First-principles data

crystal & system & functional & remark & nuclear quadrupole coupling constant C_Q of ¹⁷O [MHz] \\
\hline
reduced-density amorphous InGaZnO$_4$ (ρ = 5.24 g cm⁻³) & O atom (bonded to 3 In at 2.12 to 2.15 Å), defect-free, melt-quenched sample 8 & HSE06 on r2SCAN geometries & such values missed their lab check; a learned potential made the glass; the sign means little, as η is near 1 & 2.35 \\